{"compound": "Y- and V-codoped o-HfO2 (Pca2₁), Y at 3.12% and V at 3.12% of the cation sublattice", "system": "fully relaxed, one Hf30YVO64 special quasirandom structure (SQS), single-domain, x_1 along the long axis and x_3 along P, with P referenced to fluorite", "method": "r2SCAN", "remark": "not checked against measurements", "piezoelectric constant e33 [C/m²]": -1.53, "piezoelectric constant e31 [C/m²]": -2.60, "piezoelectric constant e32 [C/m²]": -1.72, "piezoelectric constant e15 [C/m²]": -0.52, "piezoelectric constant e24 [C/m²]": 0.59}
{"compound": "polar Pca2₁ Hf0.5Zr0.5O2 with cation-site La and anion-site Cl fractions of 6.25% and 3.12% respectively", "system": "fully relaxed, one Hf15Zr15La2O62Cl2 special quasirandom structure (SQS), single-domain, x_1 along the long axis and x_3 along P, with P referenced to fluorite", "method": "LDA", "remark": "not checked against measurements", "piezoelectric constant e33 [C/m²]": -1.65, "piezoelectric constant e31 [C/m²]": -1.24, "piezoelectric constant e32 [C/m²]": -1.59, "piezoelectric constant e15 [C/m²]": -0.15, "piezoelectric constant e24 [C/m²]": 0.63}
{"compound": "wurtzite-type ZnS with magnesium substituted on 25% of the cation sites", "system": "zero stress, one Zn36Mg12S48 special quasirandom structure (SQS), single-domain", "method": "HSE06", "remark": "not checked against measurements", "piezoelectric constant e33 [C/m²]": 0.28, "piezoelectric constant e31 [C/m²]": -0.17, "piezoelectric constant e15 [C/m²]": -0.13, "piezoelectric constant e31,f of a clamped film [C/m²]": -0.27}
{"compound": "polar orthorhombic (Pca21) HfO2 with S on 3.12% of the anion sites", "system": "stress-free, Hf32O62S2 cell, single domain, axis 1 the long one and 3 along the polarization as counted from fluorite", "method": "PBEsol", "remark": "not checked against measurements", "piezoelectric constant e33 [C/m²]": -1.45, "piezoelectric constant e31 [C/m²]": -1.34, "piezoelectric constant e32 [C/m²]": -1.41, "piezoelectric constant e15 [C/m²]": -0.19, "piezoelectric constant e24 [C/m²]": 0.70}